Compound	Symmetry	Functional	Remark	top zone-centre optical mode [1/cm]
Cu$_{2}$HgPbS$_{4}$	I$\bar{4}$2m, no. 121	SevenNet-0 (machine-learned potential)	without LO-TO splitting	259